DFT results

At the r2SCAN level, BeInAlSeS3 in P1, no. 1 shows a mean electron effective mass of 0.27 electron masses.
At the PBEsol level, LiBa2AgAs2 in P-6m2, no. 187 (remark: doubtful) shows a mean electron effective mass of 0.06 electron masses.
At the AM05 level, Mg2ZrTiO6 in C2/m (remark: doubtful) shows a mean electron effective mass of 0.90 electron masses.
At the r2SCAN level, Al4PAsSb2 in Cm shows a mean electron effective mass of 0.16 electron masses.
According to MS-PBEl, Li2BaAsP in I4mm, no. 107 has a mean electron effective mass of 0.41 electron masses.
At the PBEsol level, calcium metaniobate in C2/m, no. 12 shows a mean electron effective mass of 1.17 electron masses.
At the PBEsol level, CsMgAgSe2 in Cmme, no. 67 (remark: doubtful) shows a mean electron effective mass of 0.39 electron masses.
At the PBEsol level, PbHg2MgTe4 in I-4, no. 82 shows a mean electron effective mass of 0.30 electron masses.
At the r2SCAN level, P2Te5 in Fdd2, no. 43 (remark: doubtful: it relaxed to a cell whose proportions differ from the given one's by over 8%) shows a mean electron effective mass of 0.46 electron masses.
According to PBEsol, Ca3STe2 in I4/mmm, no. 139 (remark: doubtful) has a mean electron effective mass of 0.35 electron masses.
According to r2SCAN, Sn3SiO8 in Immm, no. 71 has a mean electron effective mass of 0.25 electron masses.
According to mBEEF, Ba2HgS2Br2 in C2/m, no. 12 has a mean electron effective mass of 0.67 electron masses.